one H substituting for O in amorphous In-Ga-Zn oxide (In:Ga:Zn = 4:1:1)
functional: DD-PBE0
remark: a learned potential made the glass; not checked against measurements
reaction energy per H for filling the vacancy with H from H2(g), standard deviation over sites (q = 0 empty, q = +1 filled, EF at CBM): 0.19 eV